First-principles data

Calculations on interstitial F in WN (space group Pm-3m) (most stable site, F takes a site of N and pushes that atom out, F next to 4 W and 1 N, host N displaced off the lattice sites, F taken from F2 gas) with RPBE on rescaled r2SCAN geometries (remark: not checked against measurements; the lowest interstitial has a host atom off its site, which may take a high barrier to reach; in the undisturbed crystal it would dissolve less, bind to vacancies much more strongly and perhaps move faster) yield a heat of solution without zero-point correction of -0.34 eV and a solution energy including r2SCAN zero-point energy of -0.30 eV.